DFT results

Q: What does DFT (r2SCAN) give for SrHo8Cu8Pb7 [Fmm2, orthorhombic]?
A: The atomic volume is 22.6 A^3/atom.

Task: estimate the r²SCAN+rVV10 result for LiSb3O4I2 [Amm2, orthorhombic].
Answer: bulk modulus K 52 GPa